In4PAs3 (I-42m) was studied in PET-OMAD-S (machine-learned potential), where its K0 equals 55 GPa. Within r²SCAN, ZrY2P3 (I4/mmm) is found to have a K0 of 105 GPa.